{"formula": "Mn2Co4AlGe", "sg": "P4/mmm", "case": "+3% uniaxial strain along [001]", "xc": "r²SCAN+rVV10", "net magnetic moment [μB/atom]": 1.14}
{"formula": "NiCl3 (nickel trichloride)", "sg": "R-3", "xc": "LDA+U", "net magnetic moment [μB/atom]": 0.25}
{"formula": "vanadium platinum sulfide (VPtS4)", "sg": "P2/m", "xc": "rev-vdW-DF2", "net magnetic moment [μB/atom]": 0.17}
{"formula": "plutonium iridium boride (PuIr3B2)", "sg": "P6/mmm", "xc": "DFT-PBEsol", "net magnetic moment [μB/atom]": 0.86}
{"formula": "FeB (iron monoboride)", "sg": "Cmcm", "case": "+1% uniaxial strain along [010]", "xc": "DFT (LDA)", "net magnetic moment [μB/atom]": 0.54, "measured": "unstrained FeB (FeB type, Pnma): saturation moment per atom = 0.56 μB (bulk magnetic measurements)"}
{"formula": "Ni7Pd2", "sg": "P-31m", "xc": "DFT (LDA)", "net magnetic moment [μB/atom]": 0.57}
{"formula": "intermetallic USn", "sg": "R-3m", "xc": "DFT-r2SCAN", "net magnetic moment [μB/atom]": 1.18}
{"formula": "HfCrRuAl", "sg": "F-43m", "case": "+2.4% biaxial strain in the (111) plane, other dimensions held", "xc": "DFT-r2SCAN", "net magnetic moment [μB/atom]": 0.75}
{"formula": "Ti8CoPd3", "sg": "P4/mmm", "case": "+1% biaxial strain in the (110) plane", "xc": "DFT-r2SCAN", "net magnetic moment [μB/atom]": 0.05}
{"formula": "intermetallic MnAu4Mg3", "sg": "I4/mmm", "xc": "MS-PBEl", "net magnetic moment [μB/atom]": 0.53}
{"formula": "intermetallic Pd2FeCo", "sg": "Imm2", "xc": "SOGGA", "net magnetic moment [μB/atom]": 1.34}
{"formula": "intermetallic Co4NiCu3", "sg": "R-3m", "case": "+1% biaxial strain in the (10-10) plane", "xc": "DFT-r2SCAN", "net magnetic moment [μB/atom]": 0.97}
{"formula": "intermetallic CrPt", "sg": "Pmma", "xc": "BEEF-vdW", "net magnetic moment [μB/atom]": 0.00}
{"formula": "intermetallic TaCo", "sg": "P4/mmm", "case": "on the lattice of TaPd", "xc": "DFT-PBEsol", "net magnetic moment [μB/atom]": 0.01}
{"formula": "tantalum iron germanide (Ta4Fe5Ge)", "sg": "P4/mmm", "case": "on the lattice of V4Fe5Ge", "xc": "MS-B86bl", "net magnetic moment [μB/atom]": 0.39}
{"formula": "intermetallic MoPt3Co2", "sg": "P-6m2", "xc": "DFT (LDA)", "net magnetic moment [μB/atom]": 0.70}
{"formula": "potassium nickel chloride (K2NiCl5)", "sg": "I4mm", "xc": "DFT-r2SCAN", "net magnetic moment [μB/atom]": 0.12}
{"formula": "Cu2Ag2EuBaGe4", "sg": "C222", "case": "+2% uniaxial strain along [001], other dimensions held", "xc": "DFT-r2SCAN", "net magnetic moment [μB/atom]": 0.68}
{"formula": "manganese gold cobalt germanide (MnAuCoGe)", "sg": "F-43m", "xc": "DFT (LDA)", "net magnetic moment [μB/atom]": 1.07}
{"formula": "molybdenum vanadium oxide (MoV3O8)", "sg": "P2/m", "xc": "DFT (LDA)", "net magnetic moment [μB/atom]": 0.22}
{"formula": "VPt2S6", "sg": "R-3", "case": "spins alternating (0001) planes", "xc": "DFT (LDA)", "net magnetic moment [μB/atom]": 0.00}
{"formula": "vanadium indium oxide (V3InO7)", "sg": "P2_1/m", "xc": "PBE+U", "net magnetic moment [μB/atom]": 0.36}
{"formula": "CaNiO2", "sg": "P4/mmm", "case": "at 12 GPa", "xc": "DFT-r2SCAN", "net magnetic moment [μB/atom]": 0.05}
{"formula": "MnGe4Se5", "sg": "I4", "xc": "DFT (LDA)", "remark": "not the ground state", "net magnetic moment [μB/atom]": 0.50}
{"formula": "titanium chromium nitride (Ti3CrN2)", "sg": "Imma", "xc": "DFT-r2SCAN", "net magnetic moment [μB/atom]": 0.31}
{"formula": "CrSe (chromium(II) selenide)", "sg": "P6_3/mmc", "xc": "vdW-DF-cx", "net magnetic moment [μB/atom]": 1.92}
{"formula": "intermetallic TiMnCo4", "sg": "F-43m", "xc": "DFT-r2SCAN", "remark": "doubtful", "net magnetic moment [μB/atom]": 1.50}
{"formula": "Cd3MnMg4S4Te4", "sg": "Cm", "case": "+4.5% uniaxial strain along [010]", "xc": "PBEsol+SOC", "net magnetic moment [μB/atom]": 0.31}
{"formula": "FeCo4Cu3", "sg": "Pmmm", "case": "+3% biaxial strain in the (100) plane", "xc": "DFT-PBEsol", "net magnetic moment [μB/atom]": 1.16}
{"formula": "NaCrHfTe4", "sg": "Cm", "case": "spins ferromagnetic", "xc": "DFT-HSE06", "net magnetic moment [μB/atom]": 0.43}
{"formula": "α-oxygen (O)", "case": "started as C2/m", "xc": "HSE06+D3(BJ)", "net magnetic moment [μB/atom]": 1.00}
{"formula": "VPbNO2", "sg": "P4/mmm", "case": "on the lattice of PbTaNO2", "xc": "rSCAN", "net magnetic moment [μB/atom]": 0.00}